Calculated properties

| crystal | space group | method | volume [Å³/atom] |
|---|---|---|---|
| As1 Li2 S4 Tl1 | I-42m | OFR2 | 22 |
| Na4CsI5 | Immm | r²SCAN | 39 |